Simulation summary

At the PET-OMAD-S (machine-learned potential) level, V6PdSi (Pm-3) shows an isotropic shear modulus μ (Hill approximation) of 90.40 GPa, a Hill-averaged Young's modulus of 235.1 GPa, a stiffness matrix element C11 of 342.2 GPa, a stiffness matrix element C12 of 123.5 GPa, a stiffness matrix element C44 of 79.59 GPa and an isotropic Poisson ratio (VRH) of 0.300.
At the GW (G₀W₀@HSE06) level, GaInTeS5 (P1) shows a calculated band gap of 3.4 eV.
At the DFT-PBEsol level, AlInPt2Cd4 (P-6m2) (remark: without LO-TO splitting) shows a maximum zone-center phonon frequency (no LO-TO splitting) of 256 cm-1.
At the DFT-PBEsol level, Te2SeSO8 (Cm) (+2% biaxial strain in the (010) plane) shows a minimum optical phonon frequency ω_min at the Γ point (imaginary modes negative) of -56.48 cm-1, an average high-frequency dielectric constant of 4.608 and a direction-averaged n(0) of 2.147.